First-principles data

With HSE06 on r2SCAN+rVV10 geometries, we obtain for rock salt AlN with compensating vacancies on 4.17% of the cation sites and compensating vacancies on 4.17% of the N sites (stress-free, Al46N46 cell) (remark: this method missed its lab check) a calculated band-gap energy (counting any defect levels) of 2.4 eV.

With PBEsol, we obtain for wurtzite GaN with Mg on 25% of the cation sites and Ti on 25% of the cation sites (stress-free, one quasi-random Ga24Mg12Ti12N48 cell, lowest unconstrained path found for polarization reversal in 48 formula units) (remark: not checked against measurements) a polarisation switching barrier of 78.0 meV per formula unit.

With scalar-relativistic MP2, we obtain for a pair of neutral Ti and Ga atoms in vacuum (lowest electronic state found, relative to the separate atoms) (remark: not checked against measurements) a pair interaction energy at an interatomic distance of 1.2 Å of 39.13 eV, a pair interaction energy at an interatomic distance of 1.3 Å of 25.28 eV, a pair interaction energy at an interatomic distance of 1.4 Å of 16.43 eV, a pair interaction energy at an interatomic distance of 1.5 Å of 10.68 eV, a pair interaction energy at an interatomic distance of 1.6 Å of 6.621 eV and a pair interaction energy at an interatomic distance of 1.8 Å of 1.998 eV.

With PBEsol, we obtain for Gd-doped wurtzite GaN with Gd on 33.3% of cation sites ((0001) film at +3% biaxial strain, one quasi-random Ga32Gd16N48 cell) (remark: not checked against measurements) a static dielectric constant perpendicular to c at fixed strain of 13.66 and a low-frequency dielectric constant for E ∥ c, clamped cell of 18.01.